Computed values

- NiAs-type IrSn(010) in P63/mmc, 10.3 Å film: GGA-PBEsol DOS near EF (about ±0.2 eV) 0.435 states/eV per atom
- ordered Hg0.6Zn0.4Te(100) in I-4m2, 6.7 Å film: GGA-PBEsol E_surf 0.25 J m⁻²